Simulation summary

GGA-PBEsol gives a Cu dopant on a Cr site (CuCr) in cubic WMo$_2$Cr (space group F$\bar{4}$3m) (site fraction 1/8) (remark: doubtful) a net spin moment of the cell of 0.001 μB and a largest spin moment on one atom of 0.001 μB. r²SCAN gives Se substituting for I (next to 1 Bi, 4 I, 4 O and 4 Y) in a sheet of YBiO2I2 (1 in 8) a net spin moment of the cell of 1 μB. TPSS predicts that a Ru dopant on a Cu site (RuCu) in chalcopyrite CuBSe$_2$ (site fraction 1/8) (remark: doubtful) has a net spin moment of the cell of 0.333 μB and a largest spin moment on one atom of 0.200 μB. AM05 gives the neutral In vacancy (VIn) (site 2 of 5) in monoclinic In$_5$Ga$_2$P$_3$As$_4$ (space group Cm) (42-atom supercell) (remark: doubtful: the moment doesn't fit the electron count, so bands are partly filled on this k-mesh) a net spin moment of the cell of 0.561 μB and a largest spin moment on one atom of 0.198 μB. GGA-PBEsol gives the neutral Sr vacancy (VSr) in rhombohedral SrHgO$_2$ (space group R$\bar{3}$m) (28-atom supercell) a net spin moment of the cell of 2 μB and a largest spin moment on one atom of 0.149 μB. r²SCAN gives the neutral Ca vacancy (VCa) in tetragonal CaSO$_4$ (space group I4$_1$/a) (24-atom supercell) a net spin moment of the cell of 2 μB and a largest spin moment on one atom of 0.202 μB. GGA-PBEsol predicts that a Fe dopant on a Pd site (FePd) (site 2 of 2) in orthorhombic Na$_2$Pd$_3$O$_4$ (space group Immm) (site fraction 1/12) (remark: doubtful) has a net spin moment of the cell of 3.999 μB and a largest spin moment on one atom of 3.317 μB. r²SCAN gives K substituting for Zr in reidite (ZrSiO4) (space group I41/a) (1 in 4) a net spin moment of the cell of 3 μB and a largest spin moment on one atom of 0.415 μB. v2-sregTM predicts that the neutral As vacancy (VAs) (site 4 of 5) in monoclinic ordered AlP$_{0.125}$As$_{0.625}$Sb$_{0.25}$ (space group Cm) (32-atom supercell) (remark: doubtful) has a net spin moment of the cell of 0.144 μB and a largest spin moment on one atom of 0.019 μB. HSE06+D3(BJ) predicts that a Ta dopant on a Nb site (TaNb) (site 2 of 2) in trigonal SnNb$_2$MoS$_8$ (space group P3m1) (site fraction 1/6) (remark: doubtful) has a net spin moment of the cell of 5.752 μB. GGA-PBEsol gives Hf substituting for In in InGaS3 (space group P61) (1 in 6) (remark: doubtful: the moment doesn't fit the electron count, so bands are partly filled on this k-mesh) a net spin moment of the cell of 0.875 μB and a largest spin moment on one atom of 0.194 μB. r²SCAN+rVV10 gives a Sn dopant on a Bi site (SnBi) in orthorhombic BiCrO$_3$ (site fraction 1/8) (remark: not the ground state) a net spin moment of the cell of 23 μB and a largest spin moment on one atom of 2.548 μB. PBEsol+D3(BJ) predicts that a neutral In vacancy (site 2 of 7) in In7GaTe2Se6 (space group Pm) (32-atom cell) (remark: doubtful) has a net spin moment of the cell of 0.319 μB and a largest spin moment on one atom of 0.049 μB. HSE predicts that Zn substituting for In (next to 2 S and 2 Se) in AgIn5S4Se4 (space group P-42m) (1 in 10) (remark: doubtful) has a net spin moment of the cell of 1 μB. vdW-DF-C09 gives a Ni dopant on a Cu site (NiCu) in hexagonal LaCuO$_2$ (space group P6$_3$/mmc) (site fraction 1/8) a net spin moment of the cell of 1 μB and a largest spin moment on one atom of 0.819 μB. r²SCAN-L predicts that neutral H in an interstitial position (H$_\text{i}$) in trigonal BaIrPdO$_6$ (space group P312) (27-atom supercell) has a net spin moment of the cell of 8 μB and a largest spin moment on one atom of 1.294 μB.